DFT-r2SCAN run on Tm₆ReO₁₂ [#148] finished: bulk modulus B_0 = 169 GPa
r2SCAN+U, from the elastic constants run on Mn₁₆O₃₁F [#42] finished: compressional wave speed in the polycrystal = 8.70 km s⁻¹, polycrystalline shear wave velocity v_s = 4.75 km s⁻¹, Θ_D (elastic) = 733 K